Computed values

wurtzite GaN (space group P63mc), Mg on Ga's site next to P on N's site, charge 0, spin 1/2, about C3v symmetry, nucleus: Ga with 4 N at 1.91 to 1.96 Å, 3.74 Å from the atom with the most spin, mean of 6 alike by DD-PBE0 on HSE06 geometries → ⁶⁹Ga quadrupolar coupling constant C_Q -11.0 MHz, spin density integrated over the atom's Voronoi cell -0.001 electrons